HSE06 ΔSCF on r²SCAN+rVV10 geometries run on adsorbate-free β-Ga2O3(010), surface Ga atom (bonded to H and 3 O; 0.2 Å below the adsorbate-free surface's top heavy atom) beside reacted SiHMe3 (split into C3H9Si (on O) and H (on Ga)), at a coverage of 0.73/nm² (remark: its lab check passed, but had no case like this; the surface is metastable, as it has a lower form; its calibration, in a metal, may not carry over; other products may be lower) finished: Ga 2p3/2 BE (vs. E_vac of the adsorbate-free surface, one-point calibration to experiment) = 1122.70 eV